Calculated properties

An unsupported Ø 1.47 nm nanowire with [100] axial orientation, made of OsAl in Pm-3m (wire stoichiometry Al<sub>19</sub>Os<sub>19</sub>, 38 atoms in the 1D unit cell, temperature 300 K, axial current flow) was studied in r2SCAN (remark: not checked against measurements; magnetic here, unlike the bulk, perhaps spuriously; functionals differ widely on its moments), where its G<sub>ball</sub> (ΔE<sub>F</sub> = -0.2 eV) equals 21.6 G₀, its G<sub>ball</sub> (ΔE<sub>F</sub> = -0.1 eV) equals 18.8 G₀, its G<sub>ball</sub> (ΔE<sub>F</sub> = +0.1 eV) equals 17.3 G₀ and its G<sub>ball</sub> (ΔE<sub>F</sub> = +0.2 eV) equals 15.6 G₀.